Computed values

r2SCAN predicts that interstitial H in amorphous InGaZnO4 (cooled at 270 K/ps) (168-atom sample no. 1) (remark: a learned potential made the glass; not checked against measurements) has a mean energy over all O sites, relative to the most stable form found (charge +1) of 0.84 eV and a standard deviation of the energy over all O sites (charge +1) of 0.40 eV.